With r2SCAN molecular dynamics, we obtain for the recoil ejection of Si from the surface of Si(100)-(2×1) with 0.5 ML NH$_{2}$ and 0.5 ML H, one of each on every dimer, NH$_{2}$ on the same side of every dimer in the row (outward kick perpendicular to the surface on the Si atom (4 Si-Si surface bonds, 3.49 Å below the top atom), 1.18 nm² supercell at 0 K, one trajectory after 13.48 eV recoil) a sphere-integrated magnetic moment on the Si after 5.71 fs of 0.00 μ_B, a sphere-integrated magnetic moment on the Si after 12.06 fs of 0.00 μ_B, a sphere-integrated magnetic moment on the Si after 18.11 fs of 0.00 μ_B, a sphere-integrated magnetic moment on the Si after 26.26 fs of 0.00 μ_B, a sphere-integrated magnetic moment on the Si after 34.95 fs of 0.03 μ_B and a sphere-integrated magnetic moment on the Si after 45.81 fs of 0.25 μ_B.